Computed values

Calculations on a substitutional Bi impurity at the Te site (3-fold site) in Cr4VTe8 (P-3m1, no. 164) (1 in every 16 substituted) with MS-B86bl yield an electronic DOS in a window of about ±0.4 eV centered on the Fermi energy of 0.481 states/eV per atom, a spin polarization near the Fermi level of 43.89 % and a maximum atom-resolved spin moment of 3.463 Bohr magnetons. Calculations on neutral interstitial Tl in BaTlO6I (P312, no. 149) (27-atom supercell, referenced to the pure elements) with HSE yield a defect formation energy of 2.06 eV. With HSE06+D3(BJ), we obtain for a freestanding sheet of HfTa2Te6 (C2/m, no. 12) (thickness 1 layer) a calculated energy band gap of 0.00 eV. With r²SCAN+SOC, we obtain for KPdH (100) (Cmcm, no. 63) (thickness t = 5.4 Å) an electron affinity of 1.68 eV. Calculations on MnFe2CuTe4 (P-42m, no. 111) with MACE-MPA-0 (machine-learned potential) (remark: not the ground state; doubtful: it relaxed to a cell whose proportions differ from the given one's by over 8%) yield a volume of 25.8 Å3/atom. With HSE, we obtain for a neutral W vacancy defect in W3Ni2N (P4132, no. 213) (24-atom supercell) an electronic DOS in a window of about ±0.4 eV centered on the Fermi energy of 0.481 states/eV per atom. With HSEsol, we obtain for Au4Si (110) (I-42m, no. 121) (thickness t = 8.0 Å) (remark: doubtful) a workfunction of 4.48 eV. With LDA, we obtain for a substitutional Bi impurity at the Ge site in Si2GeSn (P-3m1, no. 164) (1 in every 8 substituted) (remark: doubtful: it includes the strain energy of another functional's geometry) an energy of substitution of 1.08 eV. Calculations on Ag2BiSbF8 (I4/mmm) with PET-MAD-S 1.6 (machine-learned potential) yield a Debye temperature derived from elastic moduli of 297.6 K. Calculations on Sc4Rh2CoPd (R-3m, no. 166) with GGA-PBEsol yield an elastic stiffness c33 of 216.4 GPa, an elastic stiffness c44 of 28.47 GPa, an isotropic Poisson ratio (VRH) of 0.397, an isotropic aggregate VP of 5.054 km/s, a vt (polycrystal) of 2.085 km/s and a Debye temperature derived from elastic moduli of 278.3 K. Calculations on the (010) surface of SrNiF4 (Cmc21) (21.5 Å film) with GGA-PBEsol (remark: not the ground state) yield a maximum atom-resolved spin moment of 1.679 Bohr magnetons. With GGA-PBEsol, we obtain for MnTe2 (Pa-3) a volume of 20.6 Å3/atom. Calculations on a substitutional Sb impurity at the Ge site (next to 3 Ge and 1 Sn) in Sn3Ge2 (Cm, no. 8) (1 in every 12 substituted) with r²SCAN+SOC (remark: doubtful: it includes the strain energy of another functional's geometry) yield an energy of substitution of 0.24 eV. Calculations on neutral Zr on the Ba site in Ba2YZrO6 (C2/m, no. 12) (30-atom supercell) with r²SCAN yield an electronic DOS in a window of about ±0.4 eV centered on the Fermi energy of 0.578 states/eV per atom. With r²SCAN, we obtain for a neutral Se vacancy (3-fold site) in a sheet of YHSe2 (32-atom cell, from the pure elements) a defect formation energy of 1.47 eV. With r²SCAN, we obtain for Hf2NbVN4 (P3m1, no. 156) an electronic DOS in a window of about ±0.4 eV centered on the Fermi energy of 0.341 states/eV per atom.